formula  space group  case  functional  surface formation energy [J/m²]
Ca2CuO2Cl2(100)  I4/mmm  5.7 Å thick film  r2SCAN  1.03